Computed values

r2SCAN run on amorphous gallium zinc oxide with an atomic Ga:Zn ratio of 1:2, Zn atom (bonded to 4 O; 2.83 Å from the defect) at interstitial H (charge -1; as a hydroxyl; nearest metals Ga at 2.4 Å, Ga at 2.6 Å, Zn at 2.6 Å, Zn at 2.8 Å and Zn at 3.0 Å) (remark: such values missed their lab check; a learned potential made the glass; metals trap two of the electrons, and in HSE06 such forms are almost never as stable as charge +1) finished: electric quadrupole interaction constant C_Q(⁶⁷Zn) = -16.7 MHz, asymmetry parameter of the nuclear quadrupole interaction = 0.12